Simulation summary

Within r2SCAN+rVV10 with HSE06 band edges, N_Se in ordered ZnTe0.5Se0.5 [I-42d, no. 122] (at the defect's most favorable μ limit) is found to have a formation energy with the Fermi level at midgap of 1.36 eV.
Within DFT (r2SCAN), the (10-11) face of LaIr3 [R-3m, no. 166] (top layer a half layer of La, then Ir) is found to have an azimuthally averaged tensile surface stress of 3.9 N/m.